We ran HSE06 on the (100) surface of Zn2ZrGe2 (space group Cmcm) (7.6 Å film) (remark: doubtful: it includes the strain energy of another functional's geometry) and found that its surface energy per unit area is 1.3 J m⁻².
We ran r2SCAN on the (11$\bar{2}$0) surface of In1 S1 Ti2 (space group No. 160) (5.0 Å film) (remark: doubtful: it includes the strain energy of another functional's geometry) and found that its surface energy per unit area is 1.1 J m⁻².
We ran LDA on the (110) surface of Ba1 Pt2 Y1 (space group No. 123) (5.0 Å film) (remark: doubtful: it includes the strain energy of another functional's geometry) and found that its surface energy per unit area is 0.9 J m⁻².
When the (10$\bar{1}$1) surface of ilmenite-type calcium stannate (13.6 Å film) is calculated with PBEsol, the surface energy per unit area is 1.4 J m⁻².
When the (11-20) surface of TaSnSe2 (space group P63/mmc) (6.8 Å film) is calculated with rev-vdW-DF2 (remark: doubtful: it includes the strain energy of another functional's geometry), the surface energy per unit area is 1.0 J m⁻².
We ran PBEsol on the (101) surface of Ag1 Pd1 Sn4 (space group No. 123) (3.8 Å film) and found that its surface energy per unit area is 0.6 J m⁻².
When the (10$\bar{1}$0) surface of Cu5 Mg1 (space group No. 155) (7.8 Å film) is calculated with r2SCAN, the surface energy per unit area is 1.5 J m⁻².
When the (100) surface of Mg2 Pt1 Si1 Sr1 (space group No. 107) (8.8 Å film) is calculated with r2SCAN+D3(BJ), the surface energy per unit area is 1.3 J m⁻².
When the (110) surface of AgP3O8 (space group C2/m) (4.1 Å film) is calculated with HISS (remark: doubtful: it includes the strain energy of another functional's geometry), the surface energy per unit area is 0.3 J m⁻².
When the (100) surface of Ge1 V1 Y1 (space group No. 129) (9.6 Å film) is calculated with MACE-MPA-0 (machine-learned potential), the surface energy per unit area is 1.4 J m⁻².
We ran r2SCAN+D3(BJ)+SOC on the (100) surface of Cd1 Hg2 Se1 Te2 (space group No. 44) (4.5 Å film) (remark: doubtful: it includes the strain energy of another functional's geometry) and found that its surface energy per unit area is 0.3 J m⁻².
When the (11$\bar{2}$0) surface of ordered Mg$_{0.25}$Cd$_{0.75}$S$_{0.5}$Se$_{0.5}$ (space group No. 160) (6.3 Å film) is calculated with PBEsol, the surface energy per unit area is 0.4 J m⁻².
When the (100) surface of CaPtGeSi2 (space group I4mm) (10.7 Å film) is calculated with LDA (remark: doubtful: it includes the strain energy of another functional's geometry), the surface energy per unit area is 1.1 J m⁻².
We ran PBEsol on the (101) surface of Ga8Sn (space group I4/mmm) (8.0 Å film) (remark: doubtful) and found that its surface energy per unit area is 0.5 J m⁻².
When the (11$\bar{2}$0) surface of Ag1 Co3 Ir2 (space group No. 156) (8.0 Å film) is calculated with PBEsol, the surface energy per unit area is 2.5 J m⁻².
When the (010) surface of BaPd2SnSb (space group P21/m) (7.0 Å film) is calculated with r2SCAN+SOC (remark: doubtful: it includes the strain energy of another functional's geometry), the surface energy per unit area is 0.8 J m⁻².